{"formula": "Al(CH3)3* on CH3-precovered Mo(110), 7.1 CH3 nm⁻²", "case": "A = 1.12 nm²", "xc": "rev-vdW-DF2", "remark": "a rough estimate, and no saddle; the path's top lies elsewhere", "energy to press the molecule through the layer, relative to the gas [eV]": 0.41}